{"formula": "Si segregated at the Σ5 (210)[001] symmetric tilt grain boundary in fcc Al", "case": "substituting on the most compressed Al site, one solute atom per 0.89 nm²", "xc": "r²SCAN", "remark": "this method missed its lab check", "segregation energy from a substitutional site in bulk Al (negative if bound) [eV]": -0.02}